DFT results

LaTaAs2 (space group R-3m) by MACE-MPA-0 (machine-learned potential) (remark: without LO-TO splitting) -> top zone-centre optical mode 201 cm^-1
Al4PAs2Sb (space group R3m) by GGA-PBEsol (remark: without LO-TO splitting) -> top zone-centre optical mode 422 cm^-1
MgZnSeTe (space group R3m) by GGA-PBEsol (remark: without LO-TO splitting) -> top zone-centre optical mode 272 cm^-1
BeOsSn (space group I4mm) by r²SCAN (remark: without LO-TO splitting) -> top zone-centre optical mode 444 cm^-1